LC-ωPBE-D3(BJ)/SMD//B3LYP-D4 run on conversion of NH₃ and Si(OH)₃(SiH₃) to Si(OH)₃(NH₂) and SiH₄ in an aqueous medium, undissociated molecules at 1 mol/L in pure water, no explicit solvent (remark: checked against only a few measurements) finished: Gibbs free energy of reaction at 25 °C = -74.8 kJ mol⁻¹
DFT (r2SCAN) run on 2H-MoS2 (P63/mmc), Cl on S's site next to interstitial H, 2H polytype, at the measured lattice, charge 0 (remark: such values missed their lab check, which had only other elements) finished: initial-state ΔEB(Mo 3d), defective minus perfect crystal, for a single atom 2.5 Å from the defect centre (lower signed value of 2 site types there) = -0.70 eV, initial-state Mo 3d core-level binding energy shift relative to the pristine crystal, averaged over 2 atoms at 2.5 Å from the defect center (higher value of 2 inequivalent site types at that distance) = 0.19 eV, initial-state S 2p BE shift vs. the perfect crystal (avg. of 3 atoms, 3.0 Å from defect center) = -0.03 eV, initial-state S 2p BE shift vs. the perfect crystal (avg. of 2 atoms, 3.2 Å from defect center) = 0.03 eV, initial-state S 2p BE shift vs. the perfect crystal (avg. of 2 atoms, 3.5 Å from defect center) = 0.08 eV, initial-state S 2p BE shift vs. the perfect crystal (avg. of 2 atoms, 3.6 Å from defect center) = 0.01 eV
DFT (r2SCAN) run on amorphous InGaZnO4 of low density (4.75 g/cm³), O atom (bonded to 1 In, 1 Ga and 1 Zn at 1.82 to 2.03 Å), defect-free, quenched sample 7 (remark: such values missed their lab check; a learned potential made the glass) finished: oxygen-17 quadrupolar coupling C_Q = 6.25 MHz, electric field gradient asymmetry parameter = 0.37
r2SCAN+rVV10 run on substrate-free Hf₀.₅Zr₀.₅O₂ film 8 cation layers thick, cut parallel to the (110) plane of the monoclinic P21/c crystal, Hf and Zr in alternate planes, with 5 H2O taken up on each face per 38 Å² cell (remark: not checked against measurements; some molecules are loosely bound and turn easily; sensitive to the arrangement of H) finished: mean QTAIM charge of the cations in cation plane 7 from the surface with the higher vacuum level = 2.67 e, mean QTAIM charge of the cations in cation plane 8 from the surface with the higher vacuum level = 2.68 e
RPBE//rev-vdW-DF2 run on CH₃C(CH)O* dissociation to CH₃C(C)O* + H* at the (111) surface of rhodium finished: energy barrier for the surface reaction from the adsorbed initial state = 0.73 eV
rev-vdW-DF2 run on the reaction Ti(N(CH3)2)2Cl2* + H* → Ti(N(CH3)2)Cl2* + HN(CH3)2* on Al-terminated Al3Ti(110) (remark: this method puts whole depositions too far uphill) finished: reaction energy at infinite separation of the adsorbed species = 0.02 eV
r2SCAN+rVV10 run on amorphous SiO₂ with 4.1 OH/nm², trimethoxy(phenyl)silane adsorbed, 1.45 nm² cell (remark: not checked against measurements; one patch of a glass that a learned potential made; the slab has a lower form) finished: adsorption energy of the intact molecule, negative when bound = -1.46 eV
rev-vdW-DF2 run on rhodium silicide (Rh₂Si) (Pnma), (1 1 1) facet, outer planes as cut: Rh/Rh/Si/Si at depths of 0.0/0.2/0.8/1.0 Å, axes: 5.5 × 3.9 × 7.4 Å (remark: not checked against measurements) finished: surface formation energy (at mid-range chemical potentials) = 2.33 J/m^2, surface formation energy (Si-poor limit) = 2.40 J/m^2, surface formation energy (Si-rich limit) = 2.26 J/m^2
TASK on r2SCAN+rVV10 geometries run on 2H polytype of WS₂ (P63/mmc) with bromine replacing 6.25% of the sulfur (2.3×10²¹ dopant atoms per cm³), bulk layered crystal, periodic array of neutral dopants, at the undoped r2SCAN+rVV10 lattice, no spin-orbit coupling (remark: not checked against measurements) finished: calculated Eg (undoped host) = 1.374 eV
HISS run on Cl-decorated O vacancy near the interface of amorphous HfO₂ on amorphous In₂O₃, 5.4 Å into the amorphous HfO2 from interface 1 (remark: one site in one model; shallow levels aren't counted) finished: most stable charge state over the full EF range of the a-In₂O₃ bandgap = 1 e
r2SCAN+rVV10//rev-vdW-DF2 run on reaction 2 Ni(tmeda)Cl2(g) + SiHCl3(g) + 3 H2(g) → Ni2Si(s) + 2 tmeda(g) + 7 HCl(g), tmeda: tetramethylethylenediamine (remark: this method missed its lab check, putting depositions too far uphill) finished: E_elec(products) − E_elec(reactants) = 3.57 eV, free energy of reaction, ΔGr, at 200 °C and a partial pressure of 1 bar for each gas = 0.90 eV, free energy of reaction, ΔGr, at 300 °C and a partial pressure of 1 bar for each gas = 0.39 eV, free energy of reaction, ΔGr, at 400 °C and a partial pressure of 1 bar for each gas = -0.12 eV
r2SCAN+rVV10 run on clean Pt(111) surface after uptake of 30.0 O atoms/nm², 0.80 nm² cell (remark: a rebuilt layer, which a real surface needn't reach; r2SCAN+rVV10's magnetism here may be an artefact) finished: number of back bonds broken in the simulation cell = 42
DFT (r2SCAN) run on CuAu-ordered GaAlAs2 (P-4m2), O on As's site, an ordered alloy finished: O–Al nearest-neighbour bond length for charge +1 = 1.76 Å, displacement of O from the lattice site in charge state +1 = 0.67 Å, O–Al nearest-neighbour bond length for charge -1 = 1.74 Å, displacement of O from the lattice site in charge state -1 = 1.07 Å
PBEsol on HSE06 geometries run on model structure 2 for Si₃N₄ capped with SiO₂, Si dangling bond (backed by three N) (charge +1; 2.5 Å into the amorphous Si3N4 from the interface; nearest its centre are Si at 0.0 Å, N at 1.7 Å and N at 1.7 Å) in a stack (remark: atoms' shifts narrowly missed their lab check; one small model of the interface) finished: O 1s ΔBE due to the defect (initial state, single atom, r = 3.7 Å from the defect centre) = 0.55 eV
hybrid DFT (HSE06) run on indium phosphide (InP), P vacancy (V_P), charge 0, spin 1/2, about D2d symmetry, nucleus: In with 3 P at 2.57 to 2.65 Å, with the most spin, mean of 4 alike (remark: this charge is never the stable one; a mean over unlike nuclei or directions; the isotropic part lacks core polarization) finished: ¹¹⁵In isotropic hyperfine constant = 937 MHz, ¹¹⁵In anisotropic HF coupling A_aniso (A∥ = A_iso + 2A_aniso) = 36.4 MHz
harmonic transition-state theory on rev-vdW-DF2 run on the reaction CH2NCH2* → CH2N* + CH2* on Si-terminated PtSi(011) (axes b < a < c) (remark: this method missed its lab check on barriers) finished: log10 of the forward rate constant in s⁻¹ at 200 °C = 4.4, log10 of the forward rate constant in s⁻¹ at 300 °C = 6.0, log10 of the forward rate constant in s⁻¹ at 400 °C = 7.2, log10(k_rev/s⁻¹) at 300 °C, per site at unit coverages = 4.9